* C28H26O4N8S14 (P-1): HSE06+D3 volume 12.6 Å³ per atom
* CrTiTaS2 (I4mm): DFT (r2SCAN) volume 16.4 Å³ per atom
* Fe11Mo2Ti6 (P-6m2, no. 187): DFT (r2SCAN) volume 13.5 Å³ per atom
* Co3Sn3As4 (P21/c): r²SCAN+rVV10 volume 17.9 Å³ per atom
* Cr2RuSb6 (P2_1/c, no. 14): r²SCAN+rVV10 volume 22.3 Å³ per atom
* MoNTa2 (Pmma, no. 51): DFT (r2SCAN) volume 13.8 Å³ per atom
* O3Rh4 (R32, no. 155), without spin polarization: DFT (r2SCAN) volume 11.7 Å³ per atom
* Ge3Se4 (P-3, no. 147): r²SCAN+rVV10 volume 26.6 Å³ per atom